DFT results

At the r2SCAN level, AlTi₄C₂ (space group No. 63) shows a net magnetization of 0.00 μB/atom.

At the r2SCAN level, AlTlTi₄C₂ (space group No. 187) shows a cell volume per atom of 14.6 A^3/atom.

According to r2SCAN, the (310) facet of Zr₃S (space group No. 86) has a vacuum work function of 3.21 eV.

At the r2SCAN level, Co8Pt (space group I4/mmm) shows a G of 102 GPa and a Young's modulus of 262 GPa.

At the r²SCAN+U level, orthorhombic perovskite calcium manganate shows a density ρ of 4.61 g/cm^3 and a decomposition energy ΔEd (compound minus competing phases) of 12 meV atom⁻¹.

According to r²SCAN+rVV10, GaAgSeS (space group No. 9) has a density ρ of 5.27 g/cm^3, a decomposition energy ΔEd (compound minus competing phases) of 3 meV atom⁻¹ and an energy of cohesion of 3.56 eV/atom.

At the r2SCAN level, CaRuO4 (space group Pbcn) shows a ΔEf of -1.83 eV/atom.

According to r2SCAN, the (101̄2) facet of Ti₄CdN₃ (space group No. 194) has a surface energy per unit area of 1.82 J m⁻².